According to r2SCAN+rVV10, Cs₄In₄PoTe₃ (I4mm) has a heat of formation of -0.67 eV per atom.
At the r2SCAN-L level, TiRhPtAl (I4̄m2) shows an average electron speed at the Fermi level of 2.883 10⁵ m/s.